First-principles data

With py-sc-fermi, on r²SCAN+rVV10's energies with HSE06's band edges, we obtain for 1T-PtS$_{2}$ (P$\bar{3}$m1, #164) a log10 of the dissolved donor concentration in cm⁻³ of 15.9, a log₁₀ of the 300 K free-electron density in electrons per cubic centimeter of 13.9 and a depth of the electron chemical potential below the bottom of the conduction band at room temperature of 0.33 eV.